Calculated properties

Within DFT-r2SCAN, a Zn atom (bonded to 4 O at 1.85 to 2.10 Å) in a-InGaZnO4 (low density, 5.24 g/cc) (defect-free, quenched sample 4) (remark: such values missed their lab check; a learned potential made the glass) is found to have a QCC C_Q for Zn-67 of 28.7 MHz and an asymmetry parameter of the nuclear quadrupole interaction of 0.86.
A Zn atom (bonded to 4 O at 1.94 to 1.98 Å) (the higher in coupling of 2 such) in amorphous In-Zn oxide (In:Zn = 1:5) (defect-free, quenched sample 1) was studied in LAK on r2SCAN geometries (remark: such values missed their lab check; a learned potential made the glass), where its QCC C_Q for Zn-67 equals 11.9 MHz.
A Zn atom (bonded to 3 O; to 4 O without the defect; 2.36 Å from the defect) at an O vacancy (charge +2; the missing O was bonded to 1 Ga and 3 Zn; nearest metals Ga at 2.1 Å, Zn at 2.2 Å, Zn at 2.4 Å, Zn at 3.1 Å and Zn at 3.1 Å) in amorphous gallium zinc oxide with an atomic Ga:Zn ratio of 1:2 was studied in HSE06 on r2SCAN geometries (remark: such values missed their lab check; a learned potential made the glass), where its QCC C_Q for Zn-67 equals 53.6 MHz.
A Zn atom (bonded to 4 O at 1.89 to 2.12 Å) in amorphous InGaZnO_x (In/Ga/Zn molar ratio 5/1/6) (defect-free, quenched sample 3) was studied in HSE06 on r2SCAN geometries (remark: such values missed their lab check; a learned potential made the glass), where its QCC C_Q for Zn-67 equals 28.6 MHz.
Within r2SCAN with semicore states, a Zn atom (bonded to 4 O at 1.95 to 2.11 Å) in amorphous gallium zinc oxide with an atomic Ga:Zn ratio of 1:1 (defect-free, quenched sample 2) (remark: such values missed their lab check; a learned potential made the glass) is found to have a QCC C_Q for Zn-67 of -23.9 MHz.
A Zn atom (bonded to 2 O and 1 H; to 3 O without the defect; 1.75 Å from the defect) at an O vacancy holding one H (charge -1; as H on metal; the missing O was bonded to 4 Zn; nearest metals Zn at 1.8 Å, Zn at 1.8 Å, Zn at 2.2 Å, Zn at 2.7 Å and Zn at 3.3 Å) in amorphous gallium zinc oxide with an atomic Ga:Zn ratio of 1:5 was studied in HSE06 on r2SCAN geometries (remark: such values missed their lab check; a learned potential made the glass; metals trap two of the electrons, and in HSE06 such forms are almost never as stable as charge +1; the sign means little, as η is near 1), where its QCC C_Q for Zn-67 equals -46.1 MHz.
Within HSE06 on r2SCAN geometries, a Zn atom (bonded to 4 O; 3.57 Å from the defect) at interstitial H (charge -1; as H on metal; nearest metals Zn at 1.7 Å, Zn at 1.8 Å, In at 2.7 Å, Zn at 2.7 Å and Zn at 2.9 Å) in amorphous indium zinc oxide with an atomic In:Zn ratio of 1:3 (remark: such values missed their lab check; a learned potential made the glass; usually not the lowest form at this charge) is found to have a QCC C_Q for Zn-67 of -26.6 MHz.
A Zn atom (bonded to 4 O at 1.90 to 2.03 Å) in amorphous InGaZnO_x (In/Ga/Zn molar ratio 1/1/2) (defect-free, quenched sample 4) was studied in r2SCAN with semicore states (remark: such values missed their lab check; a learned potential made the glass; the sign means little, as η is near 1), where its QCC C_Q for Zn-67 equals -18.3 MHz.
A Zn atom (bonded to 4 O; 3.70 Å from the defect) at interstitial H (charge +1; as a hydroxyl; nearest metals Ga at 2.3 Å, Zn at 2.7 Å, In at 2.7 Å, Ga at 2.9 Å and In at 2.9 Å) in amorphous InGaZnO_x (In/Ga/Zn molar ratio 1/3/2) was studied in DFT-r2SCAN (remark: such values missed their lab check; a learned potential made the glass; the sign means little, as η is near 1), where its QCC C_Q for Zn-67 equals 21.9 MHz and its asymmetry parameter of the nuclear quadrupole interaction equals 0.91.
A Zn atom (bonded to 5 O at 1.94 to 2.28 Å) in amorphous InGaZnO_x (In/Ga/Zn molar ratio 1/3/6) (defect-free, quenched sample 2) was studied in HSE06 on r2SCAN geometries (remark: such values missed their lab check; a learned potential made the glass), where its QCC C_Q for Zn-67 equals 22.0 MHz.
A Zn atom (bonded to 4 O at 1.94 to 2.12 Å) in amorphous In-Ga-Zn oxide (In:Ga:Zn = 4:2:3) (defect-free, quenched sample 2) was studied in HSE06 on r2SCAN geometries (remark: such values missed their lab check; a learned potential made the glass), where its QCC C_Q for Zn-67 equals 30.2 MHz.
A Zn atom (bonded to 4 O at 1.92 to 2.02 Å) in amorphous InGaZnO_x (In/Ga/Zn molar ratio 3/1/2) (defect-free, quenched sample 3) was studied in LAK on r2SCAN geometries (remark: such values missed their lab check; a learned potential made the glass), where its QCC C_Q for Zn-67 equals 19.9 MHz.
Within DFT-r2SCAN, a Zn atom (neighbours O at 1.92, 2.04 and 2.05 Å; H at 1.61 Å; nearest metal Ga at 3.00 Å; 1.61 Å from the defect) at interstitial H (charge -1; as H on metal; nearest metals Zn at 1.6 Å, In at 2.2 Å, Ga at 2.2 Å, Ga at 3.3 Å and Zn at 3.6 Å) in amorphous InGaZnO_x (In/Ga/Zn molar ratio 1/2/1) (remark: such values missed their lab check; a learned potential made the glass; usually not the lowest form at this charge; includes a lasting rearrangement of the glass) is found to have a QCC C_Q for Zn-67 of -26.7 MHz and an asymmetry parameter of the nuclear quadrupole interaction of 0.39.
A Zn atom (bonded to 4 O; 3.40 Å from the defect) at an O vacancy holding two H (charge +2; as one H on metal and a hydroxyl; the missing O was bonded to 4 In; nearest metals In at 1.9 Å, In at 2.2 Å, In at 2.3 Å, In at 2.3 Å and Zn at 3.5 Å) in amorphous indium zinc oxide with an atomic In:Zn ratio of 1:1 was studied in LAK on r2SCAN geometries (remark: such values missed their lab check; a learned potential made the glass), where its QCC C_Q for Zn-67 equals 22.7 MHz.